[LDA] AlZn3ScO6 in R3m, no. 160 (remark: doubtful: it includes the strain energy of another functional's geometry): formation enthalpy = -2.6 eV/atom